Sb6S3Se2Te4 (Cm, No. 8), at a pressure of 3 GPa by PET-OMat-S+D3(BJ) (machine-learned potential) → minimum optical phonon frequency ω_min at the Γ point (imaginary modes negative) 45.59 1/cm
In6P5As (C222) by PET-MAD-S 1.6 (machine-learned potential) → minimum optical phonon frequency ω_min at the Γ point (imaginary modes negative) 60.41 1/cm, direction-averaged lattice contribution to the thermal conductivity at room temperature 36.24 W/m·K, orientation-averaged phonon thermal conductivity at room temperature for isotopically pure material 36.39 W/m·K